Simulation summary

Calculations on InPS (P2$_1$/m, #11) with HSE06 yield a calculated band-gap energy of 0.00 eV.

With vdW-DF-cx, we obtain for the (11$\bar{2}$0) surface plane of ZrNbW$_2$N$_4$ (zirconium niobium tungsten nitride) (P$\bar{6}$m2, #187) (4.4 Å film) a calculated band-gap energy of 0.00 eV.